Computed values

surface-fluorinated rutile-type SnO2(110) with an areal F density of 9.3 nm⁻², ligand transfer F* + Hhfac → hfac* + HF, which hands hfac to a top Sn atom (originally bonded to 5 O and 1 F), A = 1.29 nm² per surface cell
functional: r2SCAN+rVV10
remark: its electronic state is in doubt; sensitive to the slab's thickness
bond length of the newly formed O–Sn bond in the product state: 2.00 Å